Simulation summary

ScCd3 (Fm-3m), at 3 GPa by DFT (LDA) => electronic DOS in a window of about ±0.2 eV centered on the Fermi energy 0.387 states/eV per atom, Fermi-surface average of v_F 6.688 10⁵ m/s
Sr2RuO2S2 (Imm2), ε_biax = +2% in the (001) plane by DFT-PBEsol (remark: doubtful: the average over energy may be far from the value at the Fermi level itself, and can even change the other way) => electronic DOS in a window of about ±0.2 eV centered on the Fermi energy 0.559 states/eV per atom
tantalum(III) nitride (P63mc) by DFT-PBEsol => electronic DOS in a window of about ±0.2 eV centered on the Fermi energy 0.226 states/eV per atom, Fermi-surface average of v_F 3.135 10⁵ m/s, arithmetic mean of the Voigt and Reuss shear moduli 70.80 GPa, Young's modulus E in the Hill approximation 195.0 GPa, single-crystal elastic constant C11 330.5 GPa, single-crystal elastic constant C12 187.2 GPa; vs measured: TaN (hcp): Young's modulus = 575.6 GPa
AlB2-type tungsten diboride (P6/mmm) by revTPSS => electronic DOS in a window of about ±0.2 eV centered on the Fermi energy 0.451 states/eV per atom, Fermi-surface average of v_F 7.390 10⁵ m/s
CuSnO2, 2D sheet, ΔL/L_0 = +1.6% along the in-plane direction orthogonal to a shortest lattice vector, other dimensions clamped by optB86b-vdW (remark: doubtful) => electronic DOS in a window of about ±0.2 eV centered on the Fermi energy 0.288 states/eV per atom
PdMg (P4/mmm) by DFT-PBE => electronic DOS in a window of about ±0.2 eV centered on the Fermi energy 0.371 states/eV per atom, arithmetic mean of the Voigt and Reuss shear moduli 32.46 GPa, Young's modulus E in the Hill approximation 87.11 GPa, energy relative to the CsCl-type phase -1.76 meV per atom, Voigt-Reuss-Hill Poisson ratio ν_VRH 0.342, polycrystalline P-wave velocity 4.534 km/s
FeBN2 (P-3m1), at 8 GPa by r2SCAN+rVV10 => electronic DOS in a window of about ±0.2 eV centered on the Fermi energy 0.428 states/eV per atom
ordered Hg0.5Cd0.5Se0.25Te0.75 (Pmmm) by DFT-PBE (remark: doubtful) => electronic DOS in a window of about ±0.2 eV centered on the Fermi energy 0.424 states/eV per atom
CaF2-type nickel disilicide by DFT-PBE => electronic DOS in a window of about ±0.2 eV centered on the Fermi energy 0.291 states/eV per atom, Fermi-surface average of v_F 6.647 10⁵ m/s
TiNb3Ru4 (Cmmm) by DFT-PBE => electronic DOS in a window of about ±0.2 eV centered on the Fermi energy 1.044 states/eV per atom
elemental rubidium (Im-3m), +2% [001] uniaxial strain by DFT-PBEsol => electronic DOS in a window of about ±0.2 eV centered on the Fermi energy 0.887 states/eV per atom, Fermi-surface average of v_F 7.296 10⁵ m/s, total energy per atom referenced to zero strain -0.235 meV per atom, σ_uniaxial (tensile > 0) -0.032 GPa
TaMo2WAs6 (Cm), +3% uniaxial strain along [010], other dimensions held by DFT-PBEsol => electronic DOS in a window of about ±0.2 eV centered on the Fermi energy 0.431 states/eV per atom, total energy per atom referenced to zero strain 8.645 meV per atom, σ_uniaxial (tensile > 0) 5.557 GPa
GdCo2Ge2 (I4/mmm) by DFT-r2SCAN => electronic DOS in a window of about ±0.2 eV centered on the Fermi energy 0.595 states/eV per atom, spin polarization P close to the Fermi level 23.13 %, maximum spin magnetic moment on a single atom 6.826 μ_B
Li2Fe2CS (P4mm) by PW91 => electronic DOS in a window of about ±0.2 eV centered on the Fermi energy 0.496 states/eV per atom
RhNiAl2 (P4/mmm), at 1.5 GPa by DFT-PBEsol => electronic DOS in a window of about ±0.2 eV centered on the Fermi energy 0.422 states/eV per atom, Fermi-surface average of v_F 4.749 10⁵ m/s
HfNb2N3 (I4/mmm) by DFT-PBEsol => electronic DOS in a window of about ±0.2 eV centered on the Fermi energy 0.364 states/eV per atom